DFT results

ordered Hg0.5Zn0.5Se (C2/m)
functional: r²SCAN+D3(BJ)
shortest distance between mercury and a neighbouring atom: 2.698 angstrom